clean TiN(100) vs. a-SiO₂ with 4.1 OH/nm², initial uptake of MoCl5 after the inhibitor trimethoxy(propyl)silane (100 Pa; a layer with a one-molecule gap in each cell wherever it stays), precursor partial pressure 10 Pa; transition-state theory on rev-vdW-DF2//r2SCAN+rVV10 (no better than guessing on published processes) (remark: this method missed its lab check on sticking probabilities; first steps on ideal surfaces, not a film's selectivity; one patch of a glass that a learned potential made; the slab has a lower form; this approach missed its lab check on selectivity; uptake on SiO2 may be too low; uptake on TiN(100) may be too high); log₁₀ of the uptake selectivity ratio, TiN(100) over SiO₂, at 250 °C 2.0; log₁₀ of the uptake selectivity ratio, TiN(100) over SiO₂, at 400 °C 2.5; log₁₀ of the uptake selectivity ratio, TiN(100) over SiO₂, at 550 °C 2.8
2×1-reconstructed (100) face of germanium with one hydrogen atom chemisorbed on every dimer atom, band of the antisymmetric Hf-N stretch of N bonded to two C and Hf (mixed with the rock of CH3 bonded to N; one mode per cell) at the reacting site after the step Ge-H* + Hf(NEtMe)4 → Ge-Hf(NEtMe)3* + HNEtMe, 1.3 nm² surface cell; rev-vdW-DF2 (remark: the product may have lower forms); harmonic vibrational frequency 503 cm^-1
Cu (space group Fm-3m), free-standing 1.57 nm diameter [110] nanowire, 43 atoms per repeat; r2SCAN (remark: this method missed its lab check on elements' work functions); electron work function 4.57 eV
amorphous TiO₂ surface with an OH density of 4.1 nm⁻², reaction O-H* + HfCl4 → O-HfCl3* + HCl at a full inhibitor layer of bis(dimethylamino)dimethylsilane (bound by SiMe2(NMe2)2 + H* → SiC4H12N* + C2H7N; 2.0 per nm²), lateral cell area 1.46 nm², under 10 Pa of gas; transition-state theory on HSE06-D3(BJ)//r2SCAN+rVV10 (remark: not checked against measurements; from a constrained structure, not a true saddle; one patch of a glass that a learned potential made; the products lie above the transition state; with estimated vibrations); Arrhenius activation energy for reaction from the adsorbed state (250 °C) 0.65 eV; log10 of the first-order rate constant for reaction of the adsorbed species, in s⁻¹, at 250 °C 6.8; log10 of the reactive sticking probability at 250 °C 0.0
subsurface carbon occupying an interstitial position in Ir(111), 1.7 C nm⁻², minimum-energy site for 2.15 Å ≤ depth ≤ 4.3 Å; BEEF-vdW on rescaled rev-vdW-DF2 geometries (remark: the same calculation in rev-vdW-DF2 missed its lab check on pure metals); absorption energy E_abs (C from gaseous CH₄ minus 2 H₂, negative values exothermic) 3.49 eV; energy with respect to surface-adsorbed C 1.93 eV
amorphous In-Ga-Zn oxide (In:Ga:Zn = 2:3:1), O atom (neighbours Ga at 1.94 Å (which has 5 O), Ga at 1.95 Å (5 O), Ga at 2.15 Å (5 O), In at 2.18 Å (5 O); 2.49 Å from the defect) at an O vacancy (charge 0; the missing O was bonded to 1 In and 2 Ga; nearest metals Ga at 1.5 Å, Ga at 1.5 Å, In at 2.3 Å, Ga at 2.7 Å and Ga at 3.5 Å); HSE06 ΔSCF on r2SCAN geometries (remark: not checked against measurements; a learned potential made the glass); O 1s core-level binding energy shift relative to the O average in the defect-free film 0.19 eV
amorphous Si3N4 with 4.3 NH2 and 4.3 NH per nm², reaction N-H* + MoCl5 → N-MoCl4* + HCl at a full inhibitor layer of 2,2,6,6-tetramethyl-3,5-heptanedione (enol) (bound by Hthd + NH2* → C11H19O2* + NH3; 1.7 per nm²), less one molecule per cell,, 1.16 nm² cell, gas at 10 Pa; transition-state theory on optB88-vdW//r2SCAN+rVV10 (remark: not checked against measurements; an unconfirmed saddle; its edge-sharing tetrahedra may be unusually reactive; one patch of a glass that a learned potential made; the reference layer relaxed to a lower form; the slab has a lower form; with estimated vibrations); log10(k_−1/s⁻¹) for the reverse step at 400 °C 10.3; log10 of the reactive sticking probability at 400 °C 0.0
amorphous 2:1:1 indium-gallium-zinc oxide, O atom (bonded to 1 In and 2 Ga; 3.37 Å from the defect) at an O vacancy (charge 0; the missing O was bonded to 1 In and 2 Ga; nearest metals Ga at 1.6 Å, Ga at 1.6 Å, In at 2.1 Å, Zn at 3.2 Å and In at 3.2 Å); HSE06 on r2SCAN geometries (remark: such values missed their lab check; a learned potential made the glass; the sign means little, as η is near 1); NQCC C_Q for ¹⁷O 5.25 MHz
As-doped Si₃Ge (P-4m2, 2.08% of Si sites substituted, 7.5×10²⁰ cm⁻³), ordered alloy, periodic array of neutral dopants, site beside 2 Si and 2 Ge, at the undoped r2SCAN lattice, a competing form, moved to the site beside 4 Si, site symmetry -42m; r2SCAN (remark: not checked against measurements); energy relative to the preferred form with site symmetry mm2 0.04 eV; average bond length around As 2.432 Å; off-centre displacement of arsenic 0.00 Å
gaseous IrCp(CO)(N2), name: carbonyl(cyclopentadienyl)(dinitrogen)iridium; ωB97X-D3(BJ); Ir Hirshfeld charge 0.04 e; Hirshfeld charge on the Cp ligand 0.03 e; Hirshfeld charge on the CO ligand -0.08 e; Hirshfeld charge on the dinitrogen ligand 0.00 e
a Ga dangling bond (backed by three N) near the interface of SiO2 on the polar faces of Al0.25Ga0.75N, 0.6 Å into the Al0.25Ga0.75N from interface 1, the metal face, (0001), of Al0.25Ga0.75N against SiO2, total charge 0, reaction: among the atoms of Ga• + HF, a step that breaks O-H and forms O-H; r2SCAN (remark: one path at one site in one model; a more direct path may be much lower; more than one step, with one saddle converged; the reactants have a lower arrangement; not checked against measurements); forward energy barrier 1.01 eV
copper dialuminide (space group No. 140), suspended 0.8 nm diameter [100]-oriented nanowire, 21 atoms/cell, cell formula Al₁₄Cu₇, 300 K, I ∥ wire axis; r2SCAN (remark: not checked against measurements); ballistic conductance at E − E_F = -0.2 eV 4.01 G₀; ballistic conductance at E − E_F = -0.1 eV 4.06 G₀; ballistic conductance at E − E_F = +0.1 eV 5.55 G₀; ballistic conductance at E − E_F = +0.2 eV 4.96 G₀
second transition state in the aqueous cleavage of the Si-Si bond of Si(OSiH3)3-SiH3 (a cluster model of silicon under its native oxide) by HF2⁻, 3 further explicit waters, etchant at 1 mol/L, associative path; at this point: Si-Si breaks; B3LYP-D4/C-PCM; distance between the central Si and the leaving Si 3.015 Å; abs(ν_imag) 136 cm^-1
gas-phase reaction e + PbH₃ → PbH₂ + H⁺ + 2e; B2GP-PLYP-D3(BJ)//ωB97X-D3(BJ) (remark: not checked against measurements); minimum energy thermochemically required for the reaction at 0 K 14.78 eV
reaction [Ta(O₂)₂(OH)₂(H₂O)]⁻ + H₂O₂ ⇌ [Ta(O₂)₃(H₂O)₂]⁻ + H₂O in aqueous solution, ligand, in any protonation state: peroxide; ωB97M-V/SMD//B3LYP-D4 with 12 explicit outer waters plus a DLPNO-CCSD(T) correction found without them (remark: not checked against measurements, and ωB97M-V/SMD's mean absolute error on binding constants is 1.8 log units); common logarithm of the reaction equilibrium constant at 25 °C 5.6
single Sn atom on freestanding GaSe monolayer with one Se vacancy in the top Se layer, adsorbed from above; r2SCAN+rVV10; q_Bader(Sn) 0.16 e; Hirshfeld magnetic moment of Sn 0.70 Bohr magnetons; net spin magnetization 2 Bohr magnetons; r_min(Sn–Ga) 2.83 Å
gas-phase ion-pair formation e⁻ + AlMe2(NCO) → AlMe(NCO)⁺ + CH3⁻ + e⁻; ωB97M-V//ωB97X-D3(BJ) (remark: not checked against measurements); minimum energy thermochemically required for the reaction at 0 K 10.31 eV
an isolated pair of neutral Al and Br atoms, lowest electronic state found, spin-unrestricted; scalar-relativistic r2SCAN; ⟨S^2⟩ at 1.1 Å separation 0.00; ⟨S^2⟩ at 1.2 Å separation 0.00; ⟨S^2⟩ at 1.3 Å separation 0.00; ⟨S^2⟩ at 1.4 Å separation 0.00; ⟨S^2⟩ at 1.5 Å separation 0.00; ⟨S^2⟩ at 1.6 Å separation 0.00
bare TiN(100) substrate compared with an amorphous Si₃N₄ substrate exposing 4.3 NH₂ and 4.3 NH sites per nm², initial uptake of tricarbonyl(trimethylenemethane)ruthenium after the inhibitor aniline (100 Pa; a full layer wherever it stays), precursor partial pressure 10 Pa; transition-state theory on optB88-vdW//r2SCAN+rVV10 (no better than guessing on published processes) (remark: r2SCAN+rVV10 missed its lab check on sticking probabilities; first steps on ideal surfaces, not a film's selectivity; one patch of a glass that a learned potential made; the limits are for a further step that takes 1 s or no time; the slab has a lower form; this approach missed its lab check on selectivity; uptake on TiN(100) is rough); lower end of the estimated range of log10 of the TiN(100) versus Si₃N₄ uptake-rate ratio at 150 °C -49.5; lower end of the estimated range of log10 of the TiN(100) versus Si₃N₄ uptake-rate ratio at 250 °C -40.4; lower end of the estimated range of log10 of the TiN(100) versus Si₃N₄ uptake-rate ratio at 350 °C -34.2; log10(r_TiN(100)/r_Si₃N₄) upper bound (150 °C) -44.6; log10(r_TiN(100)/r_Si₃N₄) upper bound (250 °C) -35.0; log10(r_TiN(100)/r_Si₃N₄) upper bound (350 °C) -29.8
zinc blende Al0.67Sc0.33N with La on 2.08% of the cation sites, stress-free, one quasi-random Al31Sc16LaN48 cell; r2SCAN+rVV10; average QTAIM atomic charge of Al 2.48 e; average QTAIM atomic charge of Sc 1.86 e; average QTAIM atomic charge of La 1.75 e; average QTAIM atomic charge of N -2.26 e
Ruddlesden-Popper Sr3Hf2O7, (001) film at -2% biaxial strain, space group C2/c, the ideal Ruddlesden-Popper cell's axes a ≤ b, single domain at 0 K and fixed strain; r2SCAN+rVV10 with PBEsol's Born charges and ε∞ (remark: not checked against measurements); lowest principal static k-value 16.4; principal static dielectric constant ε_2 (ε_1 ≤ ε_2 ≤ ε_3) 27.0; largest principal zero-frequency dielectric constant 32.2
amorphous InGaZnO4 of low density (5.24 g/cm³), O atom (neighbours Ga at 1.78 Å (which has 2 O), Zn at 1.94 Å (4 O), Zn at 1.96 Å (4 O); 2.9 Å from the defect) at an O vacancy holding one H (charge 0; as H on metal; the missing O was bonded to 2 Ga and 1 Zn; nearest metals Ga at 1.7 Å, Ga at 1.8 Å, Zn at 3.1 Å, Zn at 3.4 Å and In at 3.8 Å); LAK on r2SCAN geometries (remark: a learned potential made the glass; this form is never the stable one in HSE06); atomic s spin population ρ_s in the PAW sphere 0.004 electrons; p-projected spin density integrated over the atomic PAW sphere 0.075 electrons
bare Ru(0001) versus methylated amorphous SiO₂ (a model of SiOCH), with 2.8 Si-CH₃ and 1.4 OH per nm², initial uptake of tricarbonyl(2,3-dimethylbutadiene)ruthenium after the inhibitor acetylacetone (enol) (100 Pa; a full layer wherever it stays), precursor partial pressure 10 Pa; transition-state theory on optB88-vdW//r2SCAN+rVV10 (no better than guessing on published processes) (remark: r2SCAN+rVV10 missed its lab check on sticking probabilities; first steps on ideal surfaces, not a film's selectivity; one patch of a glass that a learned potential made; the slab may have a lower form; this approach missed its lab check on selectivity; uptake on Ru(0001) may be too high; uptake on SiOCH may be too low); log10 of the ratio of the uptake rate on Ru(0001) to that on SiOCH at 150 °C -6.8
amorphous In-Ga-Zn oxide (In:Ga:Zn = 5:1:6), Ga atom (bonded to 5 O at 1.89 to 1.99 Å), defect-free, quenched sample 3; HSE06 on r2SCAN geometries (remark: such values missed their lab check; a learned potential made the glass; the sign means little, as η is near 1); C_Q(⁷¹Ga) -13.0 MHz